First-principles data

PBEsol run on OH-terminated α-cristobalite SiO2(101) with 4.9 single Si-OH groups per nm², band of the Si-O stretch of OH bonded to Si (mixed with the bend of OH bonded to Si; motion of the slab's own bonds; the higher in wavenumber of 2 such; 5 modes per cell) at the reacting site before the step B-O-H* + HfCl4 → B-O-HfCl3* + HCl (earlier: BCl3 binds at O-H and loses Cl as HCl, then H2O replaces the grafted group's Cl with OH, releasing HCl (twice)), lateral cell size 1.6 nm² finished: average length of the stretching bonds = 1.629 Å